First-principles data

Crystal; Space group; System; Functional; Remark; Substitution energy E_sub [eV]
WTi2SiC4; Pm, no. 6; germanium substitutional on carbon (GeC) (next to 1 Si, 2 Ti and 1 W), 1 out of 16; HSE06 hybrid DFT; -; 2.2
YSc3Cu4; P4/mmm, no. 123; zirconium substitutional on scandium (ZrSc) (site 3 of 3), 1 out of 12; HSE06 hybrid DFT; -; 0.4
ScAs3S6; P21/m, no. 11; oxygen substitutional on sulfur (OS) (site 2 of 6), 1 out of 24; r2SCAN+D3(BJ)-ATM; doubtful: it includes the strain energy of another functional's geometry; -1.0
CrB-type TaB; -; zirconium substitutional on tantalum (ZrTa), 1 out of 14; HSE06 hybrid DFT; -; 0.3
Zr6BiSb; Pm-3, no. 200; silver substitutional on bismuth (AgBi), 1 out of 4; HSE06 hybrid DFT; -; 1.1
RhCu8; I4/mmm; Ag substituting for Cu (next to 10 Cu and 2 Rh), 1 in 24; PET-OMAD-S (machine-learned potential); -; 0.5
312 MAX phase Zr3C2Sn; -; scandium substitutional on zirconium (ScZr) (3-fold site), 1 out of 18; MS-PBEl; doubtful: it includes the strain energy of another functional's geometry; 0.2
Al6PAsSb4; P1, no. 1; boron substitutional on aluminum (BAl) (site 6 of 6), 1 out of 24; PET-OMat-S (machine-learned potential); -; 2.2